Computed values

Compound; Space group; Case; Method; Remark; Result
TaMn2Ga; P4/mmm; Sn substituting for Ga, 1 in 8; DFT (r2SCAN); doubtful: the cells may be in different spin or electronic states, so their differences needn't come from the stated change; substitution energy 0.32 eV
orthorhombic perovskite ScAlO3; -; substitutional manganese on the scandium site, 1/8 substitution; HLE16; -; "net spin moment of the cell 4 μB; largest spin moment on one atom 4.202 μB"
YAlNb2O8; C2; -; DFT (PBEsol); doubtful; hole mass (harmonic mean over directions) 2.380 m_e
Ca2PbSnO6; P2_1/c; -; r2SCAN+rVV10; -; energy of formation -2.29 eV/atom